r2SCAN+U predicts that Li2MnC2O7F (P-1) has a crystal density of 2.90 g/cm3.

r2SCAN meta-GGA predicts that MgRu$_{2}$O$_{5}$ (Pmn2$_{1}$) has a crystal density of 6.20 g/cm3, an energy above the convex hull of competing phases of 36 meV/atom, an E$_{coh}$ per atom of 5.17 eV atom⁻¹ and a D(E$_{F}$) of 0.29 per eV per atom.